Calculated properties

We ran time-dependent r2SCAN on NbTiC2 in R-3m and found that its main peak position of the TDDFT energy-loss function is 23.9 eV.
When CrP (chromium monophosphide) in Pnma is calculated with time-dependent r2SCAN, the main peak position of the TDDFT energy-loss function is 21.9 eV.
When RuNiNp in Imma is calculated with time-dependent r2SCAN, the main peak position of the TDDFT energy-loss function is 31.3 eV.
We ran time-dependent r2SCAN on ZnCaLi in C2/m and found that its main peak position of the TDDFT energy-loss function is 10.7 eV.
When AlAuTi in P6_3/mmc is calculated with time-dependent r2SCAN, the main peak position of the TDDFT energy-loss function is 18.5 eV.
We ran time-dependent r2SCAN on Zr2MnSe4 in C2/m and found that its main peak position of the TDDFT energy-loss function is 19.4 eV.
When Al2MoO6 in P42/mnm is calculated with time-dependent r2SCAN, the main peak position of the TDDFT energy-loss function is 26.4 eV.
When Al6MoNb in P4/mmm is calculated with time-dependent r2SCAN, the main peak position of the TDDFT energy-loss function is 17.8 eV.
When Ir3NdB2 in P6/mmm is calculated with time-dependent r2SCAN, the main peak position of the TDDFT energy-loss function is 31.5 eV.
We ran time-dependent r2SCAN on TbNbRu2 in Fm-3m and found that its main peak position of the TDDFT energy-loss function is 20.8 eV.
When ZnNiSi2O6 in C2/c is calculated with time-dependent r2SCAN, the main peak position of the TDDFT energy-loss function is 24.5 eV.
We ran time-dependent r2SCAN on Cu2YSi2 in P4/nmm and found that its main peak position of the TDDFT energy-loss function is 17.5 eV.
When RuO2 (ruthenium oxide) in I4_1/amd is calculated with time-dependent r2SCAN, the main peak position of the TDDFT energy-loss function is 29.5 eV.
We ran time-dependent LDA on Fe5SiB2 in I4/mcm and found that its main peak position of the TDDFT energy-loss function is 24.5 eV.
We ran time-dependent r2SCAN on Ni5Li2O9 in P1 and found that its main peak position of the TDDFT energy-loss function is 25.6 eV.
We ran time-dependent r2SCAN on hexagonal MnNiGa in P63/mmc and found that its main peak position of the TDDFT energy-loss function is 19.5 eV.